DFT results

According to r2SCAN meta-GGA, CaZr4Pd5 in P4/mmm has a width of hyperbolic range of 0.00 eV and a mean interband ε2 from 800 to 2500 nm of 44.

According to r2SCAN meta-GGA, Y<sub>3</sub>NiZn<sub>3</sub> in Imm2 has a bulk modulus of 69 GPa.

According to r2SCAN meta-GGA, Mg<sub>6</sub>Rh<sub>5</sub>Cu in Immm has a width of hyperbolic range of 0.00 eV and a mean interband ε2 from 800 to 2500 nm of 28.

At the r2SCAN meta-GGA level, Sc<sub>2</sub>Pt<sub>2</sub>Ge<sub>3</sub> in Cmcm shows an electrons per atom (filled shells, Ge 4p) of 3.1 and a band centre from the Fermi level (filled shells, Ge 4p) of -4.24 eV.

At the r2SCAN+rVV10 level, K2SrCu2Cl6 in C2/m shows a nearest neighbours (Cu–Cl) of 2.21 Å, a nearest neighbours (Sr–Cl) of 2.85 Å and a nearest neighbours (K–Cl) of 3.10 Å.

At the r2SCAN+U level, Cs<sub>2</sub>CuF<sub>4</sub> in Cmce shows a quadrupole coupling size (Cu) of 95.0 MHz and a highest NQR line (Cu) of 47.5 MHz.

According to r2SCAN meta-GGA, Zr<sub>2</sub>Pt<sub>2</sub>In in P4/mbm has a nearest neighbours (Zr–Pt) of 2.75 Å and a nearest neighbours (Pt–In) of 2.97 Å.

According to r2SCAN meta-GGA, YNi<sub>5</sub>As<sub>2</sub> in Immm has a states at the Fermi level of 0.69 per eV per atom.

According to r2SCAN meta-GGA, PdPtAgIn in F-43m has a nearest neighbours (Pd–Ag) of 2.79 Å, a nearest neighbours (Pd–In) of 2.79 Å and a nearest neighbours (Pt–Ag) of 2.79 Å.

At the r2SCAN meta-GGA level, Fe<sub>3</sub>Si<sub>4</sub> in C2/m shows a volume of 13 Å³/atom.

According to r2SCAN+U, RbMnAs<sub>2</sub>O<sub>7</sub> in P-1 has a nearest neighbours (As–O) of 1.64 Å, a nearest neighbours (Mn–O) of 1.92 Å and a nearest neighbours (Rb–O) of 2.87 Å.

At the r2SCAN meta-GGA level, Ca<sub>2</sub>Rh<sub>4</sub>InSn<sub>3</sub> in P-4m2 shows a permittivity at 633 nm (ε1) of -7.7 and a permittivity at 633 nm (ε2) of 14.